Simulation summary

compound; space group; functional; result
W5Ti3; R32; DFT-r2SCAN; bulk modulus 229 GPa
TiAu2In; Fm-3m; DFT (LDA); energy of formation -0.4 eV per atom